Calculated properties

formula & space group & system & theory & result \\
\hline
LaOAt & - & Se substituting for O in a sheet, 1 in 8 & HSE06 & ionization potential (IP) 6.44 eV \\
IrKCs$_{2}$H$_{6}$ & Fm$\bar{3}$m, #225 & - & r²SCAN & E$_{form}$ -0.44 eV per atom \\